DFT results

gas-phase ion-pair formation e⁻ + HfBr(NMe2) → HfBr⁺ + NMe2⁻ + e⁻ | r2SCAN-D4//ωB97X-D3(BJ) (remark: not checked against measurements; the spin-orbit correction may lower a closed shell slightly too much) | thermochemical threshold energy at 0 K 10.45 eV